First-principles data

Formula	Symmetry	Case	Theory	Remark	Substitution energy [eV]
magnesium orthosilicate (Mg2SiO4)	Fd-3m	Te incorporated on the Si sublattice, 1/8 substitution	MACE-MPA-0 (machine-learned potential)	-	5.79
CoGa2	Fddd	Ni incorporated on the Co sublattice, 1/12 substitution	r2SCAN	-	-0.47
Ti3AlC	R-3m	W substituting for Al, 1 in 7	r2SCAN+SOC	-	1.72
Cu2SiSSe2	Cmc21	In substituting for Si, 1 in 6	r2SCAN	-	-0.18
Ag5In	R3m	Sn incorporated on the In sublattice, 1/4 substitution	PBEsol	-	0.19
TaZn3	P4/mmm	W substituting for Ta, 1 in 8	MACE-MPA-0 (machine-learned potential)	-	0.52
indium antimonide (InSb)	P3m1	Te incorporated on the Sb sublattice, 1/18 substitution	r2SCAN	doubtful	-0.03
Ti2WCuAl8	Amm2	Hg substituting for Al (next to 6 Al, 2 Cu, 2 Ti and 2 W), 1 in 24	PBEsol	-	0.66